Computed values

N_O defect in a-In-Zn-O (In/Zn = 1/5), O site with initial bond lengths O–Zn 1.90, 1.91, 1.92 Å and O–In 2.30 Å, Fermi level at the CBM, chemical potentials from ½N2 and ½O2 by DFT-HSE06 (remark: a learned potential made the glass; not checked against measurements, and a related check on crystals missed; a single hole may be bound too weakly; one site in one model; may include the glass's own relaxation) -> E_form, charge state 0 4.87 eV
Ti(NH)F adsorbed on TiN(100) exposing both N and Ti atoms by optB88-vdW//rev-vdW-DF2 (remark: the same calculation in rev-vdW-DF2 missed its lab check) -> reaction energy to form it from solid titanium and gaseous HF, NH3 and H2 -2.65 eV
CH3N(CH)CH3 adsorbed on Al/Ni-terminated NiAl(110) by optB88-vdW//rev-vdW-DF2 (remark: the same calculation in rev-vdW-DF2 missed its lab check) -> energy of formation from CH4(g), NH3(g) and H2(g) 2.85 eV
atomic C adsorbed on Si-terminated C49-TiSi2(021) (axes a < c < b) by RPBE//rev-vdW-DF2 (remark: the same calculation in rev-vdW-DF2 missed its lab check) -> reaction energy of formation from gaseous CH4 and gaseous H2 1.63 eV
BBB* on Ru(10-15) by RPBE//rev-vdW-DF2 (remark: the same calculation in rev-vdW-DF2 missed its lab check) -> reaction energy of formation from gaseous BH3 and gaseous H2 -4.26 eV
O interstitial in amorphous InGaZnO4 (cooling rate 270 K/ps), at a site where it rests at charge 0 as a peroxide ion, with O bonded to Zn at 2.02 Å, Ga at 2.06 Å, and O bonded to Ga at 1.98 Å, Zn at 2.03 Å, Fermi level at the conduction band minimum, against ½O2 by DFT-r2SCAN (remark: a learned potential made the glass; not checked against measurements, and a related check on crystals missed; a single hole may be bound too weakly; one site in one model; includes a lasting rearrangement of the glass) -> E_form, charge state -1 -0.79 eV
interstitial fluorine in amorphous indium zinc oxide (In:Zn = 1:2), site-averaged, EF at the CBM, relative to ½F2 by DD-PBE0 (remark: a learned potential made the glass; not checked against measurements) -> E_form, charge state -1 -3.21 eV
MoI* on Mo(321) by RPBE//rev-vdW-DF2 (remark: the same calculation in rev-vdW-DF2 missed its lab check; some starts fell apart, so it may be short-lived) -> formation energy, ΔE_form, using solid Mo, HI gas and H2 gas as references -1.83 eV
F_i in a-In-Ga-Zn-O (In:Ga:Zn = 1:2:1), site of a three-coordinate fluoride anion at charge -1, F bound to two Zn atoms at 1.98 and 2.10 Å and one Ga at 1.99 Å, Fermi energy at the conduction band edge, with respect to ½F2 by DFT-HSE06 (remark: a learned potential made the glass; not checked against measurements; one site in one model) -> E_form, charge state -1 -3.20 eV
an interstitial O2 molecule in amorphous In2O3, mean over sites beside voids, Fermi level at the conduction band minimum, against O2 gas by HSE06 (relaxed in HSE06) (remark: a learned potential made the glass; not checked against measurements, and a related check on crystals missed; without dispersion) -> E_form, charge state 0 1.20 eV, E_form, charge state -1 0.81 eV, E_form, charge state -2 0.67 eV
N_O defect in a-In-Zn-O (In/Zn = 1/3), O site with initial bond lengths O–Zn 1.96, 1.96, 1.99 Å and O–In 2.18 Å, Fermi level at the CBM, chemical potentials from ½N2 and ½O2 by DFT-r2SCAN (remark: a learned potential made the glass; not checked against measurements, and a related check on crystals missed; one site in one model; may include the glass's own relaxation; in a larger cell the conduction band may take its electrons) -> E_form, charge state +1 5.38 eV, E_form, charge state -1 4.56 eV
SiFCH3* on Ir(111) by optB88-vdW//rev-vdW-DF2 (remark: the same calculation in rev-vdW-DF2 missed its lab check) -> formation energy ΔEf with respect to gaseous CH4, SiH4, HF and H2 -2.92 eV
Al(CH3) adsorbed on RhAl(110) exposing both Al and Rh atoms by rev-vdW-DF2 (remark: this method missed its lab check) -> formation energy, ΔE_form, using solid Al, CH4 gas and H2 gas as references -0.95 eV
Cl on O's site in amorphous In-Ga-Zn oxide (In:Ga:Zn = 3:1:1), at an O site originally bonded to Zn at 1.96 Å, Zn at 2.06 Å, In at 2.08 Å, Zn at 2.14 Å, Fermi level at the conduction band minimum, against ½Cl2 and ½O2 by HISS (remark: a learned potential made the glass; not checked against measurements; one site in one model; the ion has left its site, so it's more like an interstitial near a neutral vacancy) -> E_form, charge state -1 2.63 eV
SiCl2N(CH3)2 adsorbed on NiSi(111) exposing both Ni and Si atoms by RPBE//rev-vdW-DF2 (remark: the same calculation in rev-vdW-DF2 missed its lab check) -> E_f vs. CH4(g), NH3(g), SiH4(g), HCl(g) and H2(g) 0.00 eV
CH3NC(CH2)N/RuAl(100) (Al-terminated) by RPBE//rev-vdW-DF2 (remark: the same calculation in rev-vdW-DF2 missed its lab check) -> energy of formation from CH4(g), NH3(g) and H2(g) 3.51 eV